crystal & case & method & remark & quadrupole coupling C_Q of ¹¹⁵In [MHz] \\
\hline
a-InGaZnO$_{4}$ (low density, 4.75 g/cc) & In atom (bonded to 6 O at 2.08 to 2.39 Å), quenched sample no. 2, free of defects & r2SCAN with semicore states & such values missed their lab check, which had only other elements; a learned potential made the glass; the sign means little, as η is near 1 & 314 \\